Computed values

At the HSE06 level, rhombohedral KSbTe2 (R3m) shows a CBM effective mass of 0.16 m_0.

According to r²SCAN, cubic Mg2RuH6 (Fm-3m) (12 GPa) has a CBM effective mass of 0.73 m_0.

According to HLE17, SrPb2SnTe4 (P4/mmm) has a CBM effective mass of 0.24 m_0.

At the TASK level, Al3Ga3S6TeSe2 (Cm) shows a CBM effective mass of 0.44 m_0.

According to r²SCAN+D3(BJ), triclinic C7H5NS5 (P-1) has a CBM effective mass of 1.65 m_0.

At the rVV10 level, triclinic C9H7N5 (P-1) (3 GPa) shows a CBM effective mass of 2.76 m_0.

According to r²SCAN, orthorhombic HfTi2Pt4Sb4 (Aem2) has a CBM effective mass of 0.98 m_0.

According to r²SCAN, hexagonal BaGeTeO6 (P-6c2) has a CBM effective mass of 0.50 m_0.